Computed values

Q: What does ωB97M-V//ωB97X-D3(BJ) give for gas-phase H⁻ elimination from SnH2(C2H4)⁻ (a complex of weakly interacting fragments) to form SnH(C2H4) (remark: not checked against measurements)?
A: The dissociation energy (T = 0 K) is 2.60 eV.

Q: What does r²SCAN+rVV10 give for rock-salt MgO with 2 Be for Mg in 16 formula units (one quasi-random cell, (111) film at -2% biaxial strain, space group P1) (remark: not checked against measurements)?
A: The ΔE_strain relative to the unstrained structure is 17.5 meV per formula unit and the ½(σ11 + σ22) in the film plane (positive when tensile) is -8.0 GPa.

Task: estimate the RPBE on rescaled rev-vdW-DF2 geometries result for one Ta atom filling a single Ir vacancy 2.3 Å beneath the Al/Ir-terminated (110) facet of IrAl (remark: the same calculation in rev-vdW-DF2 missed its lab check on pure metals).
Answer: substitution energy of Ta for Ir relative to bulk Ta and bulk Ir 1.54 eV and seg. energy (ref. like site at depth 4.4 Å, negative favors this site) -1.29 eV

Q: What does scalar-relativistic r²SCAN give for the V + Y system (two neutral atoms in free space) (lowest-energy state found, ratio of the interatomic potential to the unscreened nuclear repulsion) (remark: not checked against measurements)?
A: The screening function of the repulsive pair potential at 0.6 Å is 0.0403, the screening function of the repulsive pair potential at 0.7 Å is 0.0281 and the screening function of the repulsive pair potential at 0.8 Å is 0.0191.